Compound	Symmetry	System	Method	Remark	Result
Hf3ZnN	Cmcm, No. 63	-	r2SCAN+rVV10	-	volume 16.1 Å³/atom
MnIr8	I4/mmm, No. 139	-	r²SCAN	-	largest atomic moment 3.32 μB; magnetisation 0.11 T; size of the spin polarisation at Fermi level 5 %; lead of parallel spins over the best other order 187 meV per magnetic atom
GdTa3O9	P21/m, No. 11	-	a search for hops corrected in HSE06 (with a learned potential, which alone relaxed some or all structures)	-	migration barrier for interstitial H in all three directions, by HSE06 2.186 eV
Zr6Cu7Zn16	Fm-3m, No. 225	-	GGA-PBEsol	-	net magnetic moment 0.00 μB/atom
Cs2TaNiSe4	C2/c, No. 15	-	r2SCAN+rVV10	the magnetic order is undecided	net magnetic moment 0.12 μB/atom
CuZnGaS3	I-42d, No. 122	-	HSE	-	net magnetic moment 0.00 μB/atom
(11-20) CaZn4Te5 surface	P3m1, No. 156	-	r2SCAN+rVV10	-	surface energy 0.33 J/m2
Mn3FeAl4	P4/mmm, No. 123	-	r2SCAN, from the Fermi surface	-	mean plasma frequency 3.59 eV
ZrMoO4	I41/amd, No. 141	-	r2SCAN+U	-	density 6.60 g/cm³; energy above competing phases 46 meV/atom
Heusler Co2FeGe	Fm-3m, No. 225	-	r²SCAN	-	elongation of the equilibrium shape 1; flatness of the equilibrium shape 1; mean surface energy of the equilibrium shape 2.041 J/m²; formation energy of a 5 nm particle -0.015 eV per atom; sphericity of the equilibrium shape 0.93
Cd2Zn2TeSe3	C2	gap: G0W0, wavelength: 589, thickness: 500	r2SCAN with spin-orbit coupling, by independent particles and with the shift to G0W0's gap	rough	absorption coefficient at 589 nm with spin-orbit coupling 2.11 per μm
Ca3Cu8Sn4	P63mc	-	r²SCAN	-	shear modulus 36 GPa; Young's modulus 93 GPa
Ca2Au4Zn3	Cmcm, No. 63	-	r²SCAN	-	net magnetic moment 0.00 μB/atom
Cd3TeS2	Cmc21, No. 36	-	HSE	-	volume 28.4 Å³/atom
LuPdGa	Pnma, No. 62	-	r²SCAN	-	volume 18.6 Å³/atom
(001) YPd5Te surface	P4/mmm, No. 123	-	RPBE	-	adsorption energy of H by RPBE -0.39 eV; adsorption energy of S by RPBE -0.866 eV; adsorption energy of H less that of S by RPBE 0.48 eV
CuCd2InSe4	Cm, No. 8	-	r2SCAN+rVV10	-	formation energy -0.60 eV/atom
Pr3Ru2Ge2	Pbcm, No. 57	-	r²SCAN	-	formation energy -0.64 eV/atom
(331) PtZnGe surface	F-43m, No. 216	-	r²SCAN	-	surface energy 1.03 J/m2
(211) YCu4Si2 surface	P42/mnm, No. 136	-	r²SCAN	-	adsorption energy of whole H2 in r2SCAN -0.22 eV
Al4Bi3As	I-42m, No. 121	-	the study of doping limits (r2SCAN+rVV10, against HSE06's band edges)	-	n-type doping limit below the conduction-band bottom -0.44 eV; p-type doping limit above the valence-band top -0.37 eV
(11-1) Nb2VC2 surface	C2/c, No. 15	-	r²SCAN	-	surface energy 2.35 J/m2
(110) full-Heusler Ni2TiSn surface	-	-	r²SCAN	on (110), with the saddle 0.43 eV below the gas	barrier to splitting gaseous NH3 in r2SCAN 0.00 eV
LiTmSiO4	Pnma, No. 62	-	HSE	4f levels left out	calculated band gap 6.65 eV